ReW3S4Se4 (space group Imm2) by PET-OMat-S (machine-learned potential) (remark: doubtful: it includes the strain energy of another functional's geometry) → ΔEf -0.57 eV atom⁻¹